DFT results

reaction Ru(cyclo[C(CHCH3)CHCHCHCH])(EtCp)* → Ru(EtCp)* + cyclo[C(CHCH3)CHCHCHCH]* on Ru(10-11) by RPBE//rev-vdW-DF2 (remark: close to its periodic image, so may depend on the cell's size; no saddle, and the path may rise further) → barrier along the proposed path, relative to the adsorbed reactant 1.08 eV
the reaction Al(N(CH3)2)(CH3)2* → Al(N(CH3)2)(CH3)* + CH3* on Mo(110) by r2SCAN+rVV10//rev-vdW-DF2 (remark: the same calculation in rev-vdW-DF2 missed its lab check; no saddle, as the path falls straight to the products; the top lies below the separated reactants or products) → barrier along the proposed path, relative to the adsorbed reactant -0.07 eV, maximum energy along the proposed reaction path, relative to the gas-phase reactant -2.83 eV
the reaction TiBr4* → TiBr3* + Br* on Al-terminated Al3Ti(110) by r2SCAN+rVV10//rev-vdW-DF2 (remark: the same calculation in rev-vdW-DF2 missed its lab check; may include the slab's own magnetism; the program warned about an electronic state; no saddle was found on the path) → barrier along the proposed path, relative to the adsorbed reactant 0.24 eV
reaction Zn(Me-amd)* → Zn* + Me-amd* on Ir(111), Me-amd: N,N'-dimethylacetamidinate by optB88-vdW//rev-vdW-DF2 (remark: the same calculation in rev-vdW-DF2 missed its lab check; no saddle was found on the path) → barrier along the proposed path, relative to the adsorbed reactant 0.00 eV
SiHN(C(CH₃)(NCH₃))(CH₃)* → SiN(C(CH₃)(NCH₃))(CH₃)* + H* on the Rh(111) surface by optB88-vdW//rev-vdW-DF2 (remark: the same calculation in rev-vdW-DF2 missed its lab check; no saddle, as the path falls straight to the products) → barrier along the proposed path, relative to the adsorbed reactant 0.12 eV
elementary step Al(C₂H₅)Br₂* + * → Al(C₂H₅)Br* + Br* on Al₃Ta(110) with Al termination by rev-vdW-DF2 (remark: this method missed its lab check; no saddle was found on the path; the top lies below the separated reactants or products) → barrier along the proposed path, relative to the adsorbed reactant 0.27 eV, maximum energy along the proposed reaction path, relative to the gas-phase reactant -1.88 eV
the reaction SiH2Cl2* → SiH2Cl* + Cl* on Si-terminated IrSi(011) (axes b < a < c) by rev-vdW-DF2 (remark: this method missed its lab check; no saddle was found on the path; further bonds break past the saddle) → barrier along the proposed path, relative to the adsorbed reactant 0.02 eV, maximum energy along the proposed reaction path, relative to the gas-phase reactant -0.42 eV
loss of one Cl atom from adsorbed Al(C₂H₅)₂Cl to the Al/Ni-terminated NiAl(110) surface, leaving Al(C₂H₅)₂* and Cl* by r2SCAN+rVV10//rev-vdW-DF2 (remark: the same calculation in rev-vdW-DF2 missed its lab check; no saddle was found on the path) → barrier along the proposed path, relative to the adsorbed reactant 0.08 eV, maximum energy along the proposed reaction path, relative to the gas-phase reactant -1.39 eV
the reaction Al(CH3CH(CH2)CH3)2I* → Al(CH3CH(CH2)CH3)I* + CH3CH(CH2)CH3* on Al-terminated θ-CuAl2(001) by RPBE//rev-vdW-DF2 (remark: an earlier saddle may be higher; no saddle was found on the path) → barrier along the proposed path, relative to the adsorbed reactant 0.21 eV, maximum energy along the proposed reaction path, relative to the gas-phase reactant -0.03 eV
the reaction AlH(CH3)2Br* → AlH(CH3)2* + Br* on Al/Sc-terminated Al3Sc(111) by RPBE//rev-vdW-DF2 (remark: no saddle, as the path falls straight to the products) → barrier along the proposed path, relative to the adsorbed reactant 0.12 eV
the reaction SiH2Cl2* → SiHCl2* + H* on Si-terminated C49-TiSi2(021) (axes a < c < b) by optB88-vdW//rev-vdW-DF2 (remark: the same calculation in rev-vdW-DF2 missed its lab check; no saddle was found on the path) → barrier along the proposed path, relative to the adsorbed reactant 0.09 eV, maximum energy along the proposed reaction path, relative to the gas-phase reactant -0.32 eV
reaction Mo(CH3C(CH2)(CH3)N)* → Mo* + CH3C(CH2)(CH3)N* on Si-terminated tetragonal MoSi2(112) by optB88-vdW//rev-vdW-DF2 (remark: the same calculation in rev-vdW-DF2 missed its lab check; no saddle, and the path may rise further) → barrier along the proposed path, relative to the adsorbed reactant 0.87 eV
reaction SiI3* → SiI2* + I* on Si-terminated ZrSi2(021) (axes c < a < b) by rev-vdW-DF2 (remark: this method missed its lab check; no saddle, as the path falls straight to the products; the top lies below the separated reactants or products) → barrier along the proposed path, relative to the adsorbed reactant -0.06 eV
AlHI* ⟶ AlI* + H* at the Al-terminated (110) facet of γ-phase TiAl by RPBE//rev-vdW-DF2 (remark: no saddle, as the path falls straight to the products) → barrier along the proposed path, relative to the adsorbed reactant 0.16 eV
splitting of adsorbed Ta(NH₂)Cl₃ into adsorbed Ta(NH₂)Cl₂ and one chlorine adatom on the nitrogen-terminated (10-11) plane of epsilon-phase TaN by optB88-vdW//rev-vdW-DF2 (remark: the same calculation in rev-vdW-DF2 missed its lab check; no saddle was found on the path) → barrier along the proposed path, relative to the adsorbed reactant 0.00 eV
the reaction Ti(CH3CH(CH3)O)3(NH2)* → Ti(CH3CH(CH3)OH)(CH3CH(CH3)O)2(NH)* on N/Ti-terminated TiN(100) by r2SCAN+rVV10//rev-vdW-DF2 (remark: the same calculation in rev-vdW-DF2 missed its lab check; no saddle, and the path may rise further; the top lies below the separated reactants or products) → barrier along the proposed path, relative to the adsorbed reactant 1.74 eV
reaction Ru(acac)2(CO)* → Ru(acac)(CO)* + acac* on Al-terminated RuAl(100), acac: acetylacetonate by optB88-vdW//rev-vdW-DF2 (remark: the same calculation in rev-vdW-DF2 missed its lab check; no saddle was found on the path) → barrier along the proposed path, relative to the adsorbed reactant 0.40 eV
elementary step WO₂I₂* + * → WOI₂* + O* on tetragonal WSi₂(112) with Si termination by optB88-vdW//rev-vdW-DF2 (remark: the same calculation in rev-vdW-DF2 missed its lab check; the surface itself rearranges; an earlier saddle may be higher; no saddle was found on the path) → barrier along the proposed path, relative to the adsorbed reactant 0.42 eV, maximum energy along the proposed reaction path, relative to the gas-phase reactant -2.79 eV
the reaction Ru(CH3NC(CH3)NCH2)(Me-amd)* → Ru(Me-amd)* + CH3NC(CH3)NCH2* on Ru/Si-terminated CsCl-type RuSi(110), Me-amd: N,N'-dimethylacetamidinate by optB88-vdW//rev-vdW-DF2 (remark: the same calculation in rev-vdW-DF2 missed its lab check; no saddle, and the path may rise further) → barrier along the proposed path, relative to the adsorbed reactant 0.83 eV
CoI(ads) → Co(ads) + I(ads) on mixed Al/Co-terminated CoAl(110) by r2SCAN+rVV10//rev-vdW-DF2 (remark: the same calculation in rev-vdW-DF2 missed its lab check; the energy of spin polarization is rev-vdW-DF2's; the program warned about an electronic state; may be too high, as its change with spin is borrowed; no saddle, as the path falls straight to the products; the slab's lower magnetic state isn't used) → barrier along the proposed path, relative to the adsorbed reactant 0.13 eV
the reaction SiH2I2* → SiH2I* + I* on Si-terminated TiSi(210) (axes b < c < a) by optB88-vdW//rev-vdW-DF2 (remark: the same calculation in rev-vdW-DF2 missed its lab check; it probably has a faster way to split; no saddle, as the path falls straight to the products; the top lies below the separated reactants or products) → barrier along the proposed path, relative to the adsorbed reactant -0.02 eV, maximum energy along the proposed reaction path, relative to the gas-phase reactant -2.04 eV
the reaction Al(CH3)Br* → AlBr* + CH3* on W(110) by rev-vdW-DF2 (remark: this method missed its lab check; a bond is so stretched that an adsorbate may be little more than its pieces; the barrier may be far too high, as the path may not begin at the reactant's lowest pose; no saddle, as the path falls straight to the products) → barrier along the proposed path, relative to the adsorbed reactant 0.43 eV
cleavage of the Ni–CH₃N(CH₂)CH₂CH₂N(CH₃)CH₃ bond in adsorbed Ni(CH₃N(CH₂)CH₂CH₂N(CH₃)CH₃)Cl₂, yielding NiCl₂* + CH₃N(CH₂)CH₂CH₂N(CH₃)CH₃*, on Ni/Si-terminated NiSi(111) by RPBE//rev-vdW-DF2 (remark: the barrier may be far too high, as the path may not begin at the reactant's lowest pose; no saddle, as the path falls straight to the products) → barrier along the proposed path, relative to the adsorbed reactant 0.30 eV
the reaction SiH2OC(CH3)(CHC(CH3)(O))* → SiHOC(CH3)(CHC(CH3)(O))* + H* on Si-terminated CoSi2(111) by r2SCAN+rVV10//rev-vdW-DF2 (remark: the same calculation in rev-vdW-DF2 missed its lab check; no saddle, as the path falls straight to the products) → barrier along the proposed path, relative to the adsorbed reactant 0.20 eV
P2(a) → 2 P(a), IrAl(110), Al/Ir termination by r2SCAN+rVV10//rev-vdW-DF2 (remark: the same calculation in rev-vdW-DF2 missed its lab check; an adsorbate's atoms are at most weakly bonded to each other; no saddle, and the path may rise further) → barrier along the proposed path, relative to the adsorbed reactant 0.04 eV